* titanium tin oxide (Ti2SnO6) (P-31m), gap: G0W0, wavelength: 800, thickness: 500: r2SCAN+rVV10 with independent particles and G0W0's gap, at 800 nm index of refraction at λ = 800 nm (if hν is below the direct bandgap) 2.29, birefringence at 800 nm (if below the direct band gap) 0.145